First-principles data

crystal & space group & theory & remark & bulk modulus B [GPa] \\
\hline
Y6P5As & C2/m & PET-OMAD-S (machine-learned potential) & - & 82 \\
SrAuP & P-6m2 & PET-OMat-S (machine-learned potential) & - & 66 \\
As2 In6 N1 P2 Sb1 & #8 & PET-MAD-S 1.6 (machine-learned potential) & - & 61 \\
La$_{2}$Pt$_{2}$Au intermetallic & #127 & PBEsol & - & 100 \\
Ge1 Mg1 O6 Si1 Zn1 & #9 & MACE-MPA-0+D3(BJ) (machine-learned potential) & - & 69 \\
ordered AgCl$_{0.5}$I$_{0.5}$ & #122 & GFN1-xTB (tight binding) & - & 40 \\
La3Co2Ni4 & C2/m & PBEsol & - & 102 \\
HfTa2WC4 & Cm & PET-OMat-S (machine-learned potential) & - & 298 \\
copper germanium selenide & #36 & MACE-MPA-0 (machine-learned potential) & - & 55 \\
LaZrCu intermetallic & #63 & PET-MAD-S 1.6 (machine-learned potential) & - & 59 \\
Mn$_{2}$CoZn intermetallic & #216 & MACE-MPA-0 (machine-learned potential) & - & 134 \\
Ta$_{4}$Mo intermetallic & #87 & PBEsol & - & 219 \\
Bi1 Sb1 Se5 Sn2 & #8 & PBEsol & - & 40 \\
Mg3Au2Ag2 & R-3m & MACE-MPA-0 (machine-learned potential) & - & 67 \\
Ge1 Hg1 K2 Se4 & #121 & PET-OMat-S+D3(BJ) (machine-learned potential) & - & 24 \\
Ti5Ru4Zn & P4/mmm & PBEsol & - & 203 \\
Ru$_{3}$Pt$_{5}$Al$_{8}$ intermetallic & #221 & PBEsol & - & 214 \\
ordered Hf$_{0.75}$Zr$_{0.25}$Fe & #123 & PBEsol & - & 185 \\
ordered AgTe$_{1.5}$S$_{0.5}$ & #9 & PBEsol & doubtful & 54 \\
Cs4 K4 Se3 Te1 & #107 & r2SCAN & - & 15 \\
FeSn4 & P4/mcc & PBEsol & - & 68 \\
BaSr$_{3}$CaZn intermetallic & #139 & PBEsol & - & 16 \\
Al1 Au2 Cu2 Ga3 Zr4 & #35 & r2SCAN & - & 124 \\
K2AgAuS2 & Amm2 & r2SCAN & - & 31 \\